First-principles data

Compound & Case & Method & Remark & Thermochemical threshold energy at 0 K [eV] \\
\hline
gas-phase dissociative ionization e⁻ + GaCl3(SMe2) → GaCl2(SMe2) + Cl⁺ + 2 e⁻ & - & ωB97M-V//ωB97X-D3(BJ) & not checked against measurements & 17.38 \\
gas-phase ion-pair formation e⁻ + Fe(C4H6)(CO)2 → Fe(CO)2⁻ + 1,3-C4H6⁺ + e⁻ & ligand: butadiene & B2GP-PLYP-D3(BJ)//ωB97X-D3(BJ) & not checked against measurements; a ground state's spin is unsure; spin-contaminated & 10.15 \\
electron-induced heterolysis of gas-phase Al(NH$_{3}$) into the Al anion and the NH$_{3}$ cation & - & r2SCAN-D4//ωB97X-D3(BJ) & not checked against measurements; a structure keeps a stray imaginary mode & 9.91 \\
gas-phase dissociative electron attachment e⁻ + Sn(OH)(dmap) → Sn(OH)⁻ + dmap & dmap: 1-dimethylamino-2-propoxo & PBE0-D3(BJ)//ωB97X-D3(BJ) & not checked against measurements & 3.04 \\
the gas-phase dissociative electron attachment e⁻ + CoCp(N2) → Co(N2)⁻ + Cp & - & PBE0-D3(BJ)//ωB97X-D3(BJ) & not checked against measurements & 2.93 \\
gas-phase electron-impact dissociative ionization e + SO$_{2}$(OH) → SO$_{2}$⁺ + OH + 2e & - & B2GP-PLYP-D3(BJ)//ωB97X-D3(BJ) & not checked against measurements & 13.32 \\
electron-induced cleavage of a free WF$_{5}$(NH$_{2}$) molecule into neutral WF$_{5}$, the NH$_{2}$⁺ fragment ion and 2 outgoing electrons & - & B2GP-PLYP-D3(BJ)//ωB97X-D3(BJ) & not checked against measurements & 14.52 \\
O⁻ production by DEA to gas-phase TaOCl$_{2}$ with TaCl$_{2}$ as the neutral fragment & - & ωB97M-V//ωB97X-D3(BJ) & not checked against measurements; a ground state's spin is unsure & 6.57 \\